Computed values

Formula	Symmetry	Case	Theory	Remark	Result
monoclinic Al₇InN₈	Cm	Li at an interstitial site (Liᵢ), chemically ordered alloy, μ_Li − μ_Li(element) = -0.84 eV	r2SCAN with HSE06 band edges	a lower state may be missing; not checked against measurements	defect formation energy at the valence band maximum (q = +1) -0.94 eV; formation energy with the Fermi level at midgap 1.32 eV
zinc-blende GaAs	F-43m	Pd on Ga's site, in the growth that favours it most, with chemical potentials relative to the elements of -0.62 eV for Pd and -0.7 eV for Ga	r2SCAN with HSE06 band edges	not checked against measurements	defect formation energy at the valence band maximum (q = -2) 3.60 eV
rock salt MgO	-	Li at the Mg position (Li_Mg), at the chemical-potential limit giving the lowest formation energy, Δμ(Li) = -2.42 eV, Δμ(Mg) = -4.85 eV (elemental references)	r2SCAN with HSE06 band edges	not checked against measurements	defect formation energy at the valence band maximum (q = -1) 2.45 eV; formation energy with the Fermi level at midgap -0.82 eV
wurtzite CdSe	P63mc	Ta on Cd's site, in the growth that favours it most, with chemical potentials relative to the elements of -0.11 eV for Ta and -0.07 eV for Cd	r2SCAN+rVV10 with HSE06 band edges	not checked against measurements	defect formation energy at the valence band maximum (q = +2) -0.26 eV; defect formation energy at the valence band maximum (q = +1) 0.80 eV; formation energy with the Fermi level at midgap 1.33 eV
HfZrO4	P21	interstitial P, an ordered alloy, in the growth that favours it most, with chemical potentials relative to the elements of 0 eV for P	r2SCAN with HSE06 band edges	a lower state may be missing; not checked against measurements	defect formation energy at the valence band maximum (q = +3) -4.29 eV; defect formation energy at the valence band maximum (q = +2) -0.41 eV; defect formation energy at the valence band maximum (q = +1) 2.29 eV; defect formation energy at the valence band maximum (q = 0) 6.48 eV; defect formation energy at the valence band maximum (q = -1) 9.73 eV; defect formation energy at the valence band maximum (q = -2) 14.24 eV
α-Si₃N₄	-	Fe at an interstitial site (Feᵢ), under the most favourable growth conditions for the dopant, Δμ_Fe = 0 eV relative to the elemental phase	r2SCAN with HSE06 band edges	a lower state may be missing; an unsure finite-size correction; not checked against measurements	defect formation energy at the valence band maximum (q = +3) -1.38 eV; defect formation energy at the valence band maximum (q = -4) 25.39 eV
zinc blende InAs	-	Rh at the In position (Rh_In), at the chemical-potential limit giving the lowest formation energy, Δμ(Rh) = -0.82 eV, Δμ(In) = -0.27 eV (elemental references)	r2SCAN+rVV10 with HSE06 band edges	a lower state may be missing; not checked against measurements	defect formation energy at the valence band maximum (q = +1) 2.12 eV; defect formation energy at the valence band maximum (q = 0) 2.51 eV; formation energy with the Fermi level at midgap 2.34 eV
sinoite (Si₂ON₂)	-	Pd at the Si position (Pd_Si), at the chemical-potential limit giving the lowest formation energy, Δμ(Pd) = -0.25 eV, Δμ(Si) = -1.69 eV (elemental references)	r2SCAN with HSE06 band edges	not converged with the cell's size; not checked against measurements	defect formation energy at the valence band maximum (q = +2) 7.01 eV; defect formation energy at the valence band maximum (q = +1) 7.04 eV; defect formation energy at the valence band maximum (q = 0) 8.12 eV; defect formation energy at the valence band maximum (q = -1) 10.23 eV; defect formation energy at the valence band maximum (q = -2) 14.09 eV; formation energy with the Fermi level at midgap 6.93 eV
monoclinic HfO₂	-	Sr at the Hf position (Sr_Hf), at the chemical-potential limit giving the lowest formation energy, Δμ(Sr) = -5.72 eV, Δμ(Hf) = -9.21 eV (elemental references)	r2SCAN with HSE06 band edges + a polaron self-interaction correction	not checked against measurements	defect formation energy at the valence band maximum (q = -1) 5.49 eV
cubic Sc₂O₃	-	Ga at the Sc position (Ga_Sc), site 8a, first shell 6 × O at 2.12 Å on average, in the dopant's best-case growth limit, with Ga at -3.57 eV and Sc at -8.01 eV versus their elemental reference phases	r2SCAN with HSE06 band edges	a lower state may be missing; not checked against measurements	defect formation energy at the valence band maximum (q = 0) 0.43 eV; defect formation energy at the valence band maximum (q = -2) 11.02 eV; formation energy with the Fermi level at midgap 0.43 eV
C	Fd-3m	Pd on C's site, in the growth that favours it most, with chemical potentials relative to the elements of 0 eV for Pd and 0.12 eV for C	r2SCAN with HSE06 band edges	not converged with the cell's size; not checked against measurements	defect formation energy at the valence band maximum (q = +1) 9.80 eV; defect formation energy at the valence band maximum (q = 0) 12.27 eV; defect formation energy at the valence band maximum (q = -1) 15.76 eV; defect formation energy at the valence band maximum (q = -2) 20.99 eV; formation energy with the Fermi level at midgap 12.27 eV
rutile TiO₂	P4₂/mnm	F at an interstitial site (Fᵢ), chemical potentials referenced to the elemental phases	HSE06 hybrid DFT	a lower state may be missing; not checked against measurements	defect formation energy at the valence band maximum (q = -1) 2.51 eV
YAG (Y3Al5O12)	Ia-3d	W on Y's site, in the growth that favours it most, with chemical potentials relative to the elements of 0 eV for W and -5.2 eV for Y	r2SCAN with HSE06 band edges	not checked against measurements	defect formation energy at the valence band maximum (q = +2) -4.44 eV; defect formation energy at the valence band maximum (q = +1) -1.49 eV; defect formation energy at the valence band maximum (q = 0) 3.19 eV; defect formation energy at the valence band maximum (q = -1) 9.08 eV; formation energy with the Fermi level at midgap 1.64 eV
wurtzite BeO	P6₃mc	Zn at an interstitial site (Znᵢ), under the most favourable growth conditions for the dopant, Δμ_Zn = 0 eV relative to the elemental phase	r2SCAN with HSE06 band edges	a lower state may be missing; the guest may have taken a host atom's site; not checked against measurements	defect formation energy at the valence band maximum (q = +2) -0.98 eV; defect formation energy at the valence band maximum (q = +1) 4.71 eV; formation energy with the Fermi level at midgap 8.59 eV
cuprite (Cu₂O)	-	Mo at the Cu position (Mo_Cu), at the chemical-potential limit giving the lowest formation energy, Δμ(Mo) = -3.67 eV, Δμ(Cu) = 0 eV (elemental references)	r2SCAN with HSE06 band edges	not checked against measurements	defect formation energy at the valence band maximum (q = +2) 4.19 eV; defect formation energy at the valence band maximum (q = +1) 4.43 eV; defect formation energy at the valence band maximum (q = 0) 5.46 eV; defect formation energy at the valence band maximum (q = -1) 7.20 eV; formation energy with the Fermi level at midgap 5.45 eV
zinc-blende AlP	F-43m	interstitial Mg, in the growth that favours it most, with chemical potentials relative to the elements of -0.38 eV for Mg	r2SCAN with HSE06 band edges	a lower state may be missing; not checked against measurements	defect formation energy at the valence band maximum (q = +2) -0.93 eV; formation energy with the Fermi level at midgap 1.36 eV